Computed values

r2SCAN+rVV10 gives the 151Eu Mössbauer spectrum of SnEu₂LaN in #123 a Eu Mössbauer isomer shift with respect to EuF₃ of -7.1 mm/s, an e²qQ for Eu of -42.78 mm/s, an electric field gradient Vzz at Eu of -34.0 ×10²¹ V/m² and a Eu quadrupolar asymmetry parameter ηQ of 0.07.

r2SCAN+rVV10 shifted to the HSE06 gap gives UCl₃F in #12 a long-wavelength index of refraction of 1.87, an ion-clamped dielectric constant of 3.52, an index of refraction n for 589 nm light of 1.92, a long-wavelength birefringence of 0.117, a birefringence (λ = 589 nm) of 0.133 and a Vd of 23.